Simulation summary

Task: estimate the PET-OMat-S (machine-learned potential) result for HgGa₄P₄Te (R3m) ((0001) biaxial strain, ε = -2.4%) (remark: without LO-TO splitting).
Answer: highest zone-center phonon frequency 366 cm⁻¹

Q: What does DFT (PBEsol) give for Na₃O₄F (I4/mmm)?
A: The formation energy is -1.19 eV per atom.

Q: What does PET-OMat-S (machine-learned potential) give for Hg₆SeTe₅ (P3m1)?
A: The volume is 35.9 Å³ per atom.

Task: estimate the MS2 result for CsTlIn2Cl4 (P2/m) (remark: doubtful).
Answer: hole mass (harmonic mean over directions) 1.574 m_e

Q: What does DFT (PBEsol) give for NaGeO6I (P312)?
A: The formation energy is -1.20 eV per atom.

Q: What does DFT (r2SCAN) give for TaNb2V2 (Cm)?
A: The density is 9.597 g/cm³, the mean distance to the nearest neighbour is 2.686 Å, the lattice constant a is 10.08 Å, the lattice constant b is 3.187 Å, the lattice constant c is 7.084 Å and the β of the conventional cell is 134.6 °.

Task: estimate the hybrid DFT (HSE06) result for BeCdGe₂As₄ (I4̄) (-2% uniaxial deformation along [001]).
Answer: lowest optical phonon at the zone centre (negative if imaginary) 71.90 cm⁻¹

Task: estimate the DFT (r2SCAN) result for YCuOTe (P4/nmm) (remark: doubtful).
Answer: hole mass (harmonic mean over directions) 0.467 m_e